amorphous SiO2 after drying, with 1.4 free OH/nm² and exposed, strained Si centers, surface O atom (bonded to Si, and to Hf of the adsorbate; 0.9 Å below the adsorbate-free surface's top heavy atom; one of 2 alike) beside reacted HfBr4 (split into Br3Hf (on O and Si) and Br (on Si)), 0.69 nm⁻² coverage by r2SCAN ΔSCF on r2SCAN+rVV10 geometries (remark: its lab check passed, but had no case like this; one small patch, and a learned potential made the glass; the surface is metastable, as it has a lower form; other products may be lower) -> O 1s binding energy (referenced to the vacuum level of the adsorbate-free surface, calibrated to one measured line) 536.86 eV, O 1s chemical shift referenced to the substrate's own O 1s line -1.31 eV, initial-state contribution to the O 1s core-level shift relative to the substrate peak -0.60 eV, final-state (screening) contribution to the O 1s binding energy shift from the substrate line -0.71 eV
bare α-Al2O3(0001), surface O atom (bonded to 5 Al; 2.1 Å below the adsorbate-free surface's top heavy atom; one of 3 alike) beside reacted GeCl4 (split into Cl3Ge (on Al and O) and Cl (on Al)), coverage 0.73 per nm² by HSE06 ΔSCF on r2SCAN+rVV10 geometries (remark: its lab check passed, but had no case like this; other products may be lower) -> O 1s binding energy (referenced to the vacuum level of the adsorbate-free surface, calibrated to one measured line) 535.80 eV, O 1s chemical shift referenced to the substrate's own O 1s line 0.57 eV
non-crystalline HfO2 carrying 6.7 OH per nm² of surface, surface O atom (bonded to 3 Hf, and to Cl of the adsorbate; 2.5 Å below the adsorbate-free surface's top heavy atom) beside intact adsorbed ClF3, 0.84 nm⁻² coverage by r2SCAN ΔSCF on r2SCAN+rVV10 geometries (remark: its lab check passed, but had no case like this; one small patch, and a learned potential made the glass; at best metastable, as a reacted form is lower) -> O 1s binding energy (referenced to the vacuum level of the adsorbate-free surface, calibrated to one measured line) 535.21 eV, O 1s chemical shift referenced to the substrate's own O 1s line 0.86 eV, initial-state contribution to the O 1s core-level shift relative to the substrate peak 1.20 eV, final-state (screening) contribution to the O 1s binding energy shift from the substrate line -0.34 eV